First-principles data

r2SCAN gives Mg2HgZn2Te5 [I-4m2] a computed band gap of 1.4 eV.
PBEsol gives L12 Ni3Fe [Pm-3m] (remark: doubtful) a mean Fermi velocity ⟨vF⟩ of 2.884 10⁵ m/s.